crystal	space group	case	theory	result
WC-type VN	P$\bar{6}$m2	under uniaxial strain of +2% in the [1$\bar{1}$00] direction	GGA-PBEsol	density of states within about 0.2 eV of the Fermi level 0.163 states/eV per atom; energy relative to the unstrained cell 5.897 meV/atom; uniaxial stress, positive in tension 11.44 GPa
Pt$_2$AuAg	C2/m	[100], [010] shear strain component = +1.12%	WC	density of states within about 0.2 eV of the Fermi level 0.478 states/eV per atom